We ran HSE on a neutral Sb-on-As antisite (site 1 of 4) in Ga8As5Sb3 (P-4) (32-atom cell, from the pure elements) (remark: doubtful: it includes the strain energy of another functional's geometry) and found that its formation energy is 0.57 eV.

We ran GGA-PBEsol on a neutral In antisite on the P site (site 1 of 2) in ordered In0.75Al0.25P0.75As0.25 (Cm) (32-atom cell, from the pure elements) (remark: doubtful) and found that its formation energy is 2.73 eV.

When a neutral S vacancy (site 4 of 7) in W3VS7Te (P3m1) (36-atom cell, from the pure elements) is calculated with PET-OMat-S (machine-learned potential) (remark: doubtful: it includes the strain energy of another functional's geometry), the formation energy is 3.14 eV.

We ran GGA-PBEsol on a neutral Si vacancy in titanium monosilicide (TiSi) (Cmcm) (24-atom cell, Ti-rich) and found that its formation energy is 1.24 eV.

We ran r²SCAN on a neutral Te antisite on the Sn site (site 2 of 2) in lead tin telluride (PbSn3Te4) (Cmmm) (32-atom cell, from the pure elements) (remark: doubtful) and found that its formation energy is 1.44 eV.

We ran SevenNet-0 (machine-learned potential) on a neutral Te vacancy (4-fold site) in scandium silver telluride (ScAgTe2) (R3m) (28-atom cell, from the pure elements) and found that its formation energy is 2.26 eV.

We ran MACE-MPA-0 (machine-learned potential) on a neutral Cu interstitial in BaGeOsO6 (P312) (27-atom cell, from the pure elements) and found that its formation energy is 0.74 eV.

We ran HSE on a neutral Sn vacancy (14-fold site) in intermetallic AuSn3 (C2) (32-atom cell, Sn-rich) (remark: doubtful: it includes the strain energy of another functional's geometry) and found that its formation energy is 0.20 eV.

We ran SevenNet-0 (machine-learned potential) on a neutral Sb vacancy (site 1 of 3) in In7P4Sb3 (P1) (28-atom cell, from the pure elements) and found that its formation energy is 1.21 eV.

We ran r²SCAN+SOC on a neutral Zn vacancy (next to 4 Ir and 8 Zn) in intermetallic Ir2CuZn5 (I4/mmm) (32-atom cell, from the pure elements) and found that its formation energy is 0.92 eV.

When a neutral Ti vacancy in a sheet of TiSnS3Se (36-atom cell, from the pure elements) is calculated with PET-OMat-S (machine-learned potential), the formation energy is 4.29 eV.

We ran GGA-PBEsol on a neutral Hf vacancy (site 2 of 3) in Hf5Zn (P4/mmm) (24-atom cell, Zn-rich) and found that its formation energy is 2.14 eV.